First-principles data

Crystal & Space group & Method & Result \\
\hline
ScGeSe3 & R-3 & r²SCAN & shear modulus G 15 GPa; modulus of elasticity 37 GPa \\
GdCo2B6 & Immm & r²SCAN & largest atomic magnetic moment 6.94 μ_B; volume magnetization μ0M 0.00 T; Fermi-level spin polarization magnitude 0.00 %; magnetic energy difference ΔE = E_other − EFM (lowest-energy other order) -4 meV per magnetic atom \\
Zn2Ca6N(111) surface & Fm-3m & r²SCAN & work function 3.53 eV \\
Mn4LaSi2 & P4_2/mnm & r²SCAN & bulk elastic modulus 80 GPa \\